[rev-vdW-DF2] SiH adsorbate on the Co/Si-terminated CoSi2(110) facet: nearest-neighbour Si_ads–Co_surf distance = 2.57 Å, shortest silicon-silicon bond from adsorbate to surface = 2.60 Å, r(Si–H) within the adsorbate = 1.50 Å